First-principles data

DFT-r2SCAN gives La4AgVO8 (space group Cmmm) a net moment of 0.00 μB/atom.
DFT-PBEsol predicts that CoMnO₆Sr₂ (space group P4/mmm, #123) has a volume of 10.8 Å³/atom.
LDA (VWN) gives C₂SiZr (space group R3m, #160) a calculated smallest direct gap of 0.956 eV.
DFT-r2SCAN gives Fe₂TiO₄ (iron orthotitanate) (space group Fd3̄m, #227) a net moment of 1.14 μB/atom. Measurements on it find a saturation moment per atom of 0.029 μB (ulvöspinel, in a saturating field, approximate; weak net moment of a nominal antiferromagnet).
DFT-PBEsol gives Pb2YInSe5 (space group Cmc21) a hole mass (harmonic mean over directions) of 0.408 m_e.
EAM (force field) gives CoNiPt₂ (space group Cmmm, #65) (+2% biaxial strain in the (010) plane) an energy relative to the unstrained cell of 4.225 meV/atom and a mean in-plane stress, positive in tension of 2.567 GPa.
r2SCAN+rVV10 gives Cl₂PPbSc (space group P6̄m2, #187) a mean electron mass of 1.69 m_e.
DFT-PBE predicts that AlN (space group F-43m) (+1.6% biaxial strain in the (110) plane) has a lowest optical phonon at the zone centre (negative if imaginary) of 601.7 cm⁻¹, a mean electronic relative permittivity of 4.675 and a long-wavelength refractive index (mean over directions) of 2.162. Measurements on unstrained AlN (wurtzite, P63mc) find a refractive index of 2.2 (300 K). Measurements on unstrained AlN (zinc blende, F-43m) find an electronic permittivity of 4.2.
PW91 predicts that Li2TaVO6 (space group R3) (on the lattice of Li2TaNbO6) has a calculated band gap of 2.33 eV.
SevenNet-l3i5+D3(BJ) (machine-learned potential) predicts that orthorhombic lithium indium diselenide has an energy of formation of -0.86 eV/atom.
DFT-PBEsol gives CoPtPdNi (space group Pmmm) a volume of 12.8 Å³/atom.
rev-vdW-DF2 predicts that FeSe (iron selenide) (space group Cmme, #67) (-1.5% uniaxial strain along [010]) has a density of states within about 0.4 eV of the Fermi level of 0.679 states/eV per atom, a largest spin moment on one atom of 1.344 μB, an energy relative to the unstrained cell of 1.806 meV/atom and a uniaxial stress, positive in tension of -2.083 GPa.
PBE+D3(BJ) predicts that MoS₈Sn₂Ta (space group Pmm2, #25) has a volume of 20.6 Å³/atom.
WC predicts that orthorhombic silver aluminate (+1.2% biaxial strain in the (010) plane) has an energy relative to the unstrained cell of 1.420 meV/atom and a mean in-plane stress, positive in tension of 1.530 GPa.
DFT-r2SCAN predicts that Pb3Hf2TiO9 (space group Pm) (remark: doubtful) has an energy of formation of -2.76 eV/atom.
DFT-PBE gives Ru₂TaTi (space group Fm3̄m, #225) (remark: doubtful) a density of states within about 0.2 eV of the Fermi level of 0.854 states/eV per atom.
DFT-r2SCAN gives cubic aluminum antimonide (-3.6% biaxial strain in the (001) plane) an energy relative to the unstrained cell of 22.74 meV/atom and a mean in-plane stress, positive in tension of -3.570 GPa.
DFT (LDA) predicts that HgPbRu₄ (space group P6̄m2, #187) (remark: doubtful: it includes the strain energy of another functional's geometry) has an energy of formation of 0.63 eV/atom.
DFT-PBEsol gives Ag₄Br₃Cl (space group Pm3̄m, #221) a calculated smallest direct gap of 2.738 eV.
rev-vdW-DF2 gives Ge₃O₈Sn₃Zn₂ (space group P4mm, #99) a volume of 16.2 Å³/atom.
DFT (LDA) gives AlGaN₂ (space group P3m1, #156) a calculated smallest direct gap of 3.187 eV.
MACE-MPA-0 (machine-learned potential) gives CrO₃V (space group R3̄, #148) a lowest optical phonon at the zone centre (negative if imaginary) of 199.5 cm⁻¹.
MACE-MPA-0 (machine-learned potential) predicts that InN₄Sc₂Y (space group I4/mmm, #139) has an elastic constant C44 of 125.8 GPa.
rev-vdW-DF2 predicts that hexagonal GeSb4Te7 (space group P-3m1) has a volume of 31.7 Å³/atom.